- one Pt adatom on the Au(111) surface biaxially compressed by 1.5%: r2SCAN+rVV10 minimum adatom–Au distance in the ground-state adsorption geometry 2.59 Å, had at the global-minimum site (zero at the clean surface's outermost atom) 1.86 Å, Bader charge at the most stable site -0.15 e, abs(ms) of the adatom from Hirshfeld partitioning, lowest-energy adsorption site 0.00 μB, relative energy of the hcp site with respect to the fcc site 0.093 eV